Q: What does DFT-HSE06 give for the Mg(Al) defect in α-aluminum(III) oxide (charge +1, spin 1, about C1 symmetry, nucleus: Al with 6 O at 1.83 to 1.99 Å, 6.31 Å from the atom with the most spin) (remark: the isotropic part lacks core polarization)?
A: The isotropic hyperfine parameter a for ²⁷Al is -11.6 MHz and the ²⁷Al dipolar hyperfine coupling b (A∥ = a_iso + 2b) is 0.43 MHz.